DFT results

cubic Ba₂O₆PbZr (No. 225); r2SCAN (remark: doubtful: the cell and its end members may not have kept one structure); alloy formation enthalpy from the Pm3̄m parent compounds BaZrO₃ and BaPbO₃: -16.77 meV/atom